| crystal | space group | functional | remark | heat of formation [eV/atom] | lab value |
|---|---|---|---|---|---|
| In<sub>6</sub>N<sub>2</sub>P<sub>3</sub>As | P3m1 | r²SCAN+SOC | - | -0.11 | - |
| NbSrO<sub>3</sub> | I4/mcm | AM05 | doubtful: it includes the strain energy of another functional's geometry | -2.82 | - |
| Zn<sub>3</sub>HgS<sub>2</sub>Te<sub>2</sub> | P3m1 | HSE06 hybrid DFT | - | -0.56 | - |
| MgSr<sub>2</sub>BaO | P4/mmm | DFT (PBEsol) | - | -1.08 | - |
| CoGeSi | P2<sub>1</sub>/m | r²SCAN-L | doubtful: it includes the strain energy of another functional's geometry | -0.06 | - |
| AlInAsP | Pmmn | HSE06 hybrid DFT | doubtful: it includes the strain energy of another functional's geometry | -0.16 | - |
| LuRh2PtB | P4/mmm | optB88-vdW | doubtful: it includes the strain energy of another functional's geometry | -0.86 | - |
| GaNaSi | P6<sub>3</sub>/mmc | r2SCAN meta-GGA | - | -0.13 | - |
| NbZr<sub>3</sub>N<sub>2</sub> | Amm2 | HSE06 hybrid DFT | doubtful: it includes the strain energy of another functional's geometry | -1.24 | - |
| SiO<sub>2</sub> (silica) | I-42d | HSE06 hybrid DFT | doubtful: it includes the strain energy of another functional's geometry | -2.93 | SiO2 (α-quartz, P3121): formation enthalpy -217 kcal/mol (298 K) |
| InLuSe<sub>2</sub> | R3m | r2SCAN meta-GGA | - | -1.43 | - |
| Tl<sub>2</sub>LaRbI<sub>6</sub> | R3 | r2SCAN meta-GGA | - | -1.49 | - |
| Al<sub>4</sub>InP<sub>4</sub>Sb | R3m | optB88-vdW | doubtful: it includes the strain energy of another functional's geometry | -0.50 | - |
| InMg<sub>2</sub>N | P6<sub>3</sub>/mmc | rMS-RPBEl | - | -0.40 | - |
| Pd<sub>2</sub>CoRhAs<sub>2</sub> | P-4m2 | HSE06 hybrid DFT | - | -0.47 | - |
| Li2RbAsBr6 | R-3, #148 | DFT (PBEsol) | - | -1.29 | - |